DFT results

- baddeleyite-type HfO2, (001)-oriented surface, 10.5 Å film: DFT-PBE ionization potential (IP) 7.2 eV
- Zn2MgS3 (R3m), (11-20)-oriented surface, 7.7 Å film: r2SCAN+rVV10 ionization potential (IP) 6.5 eV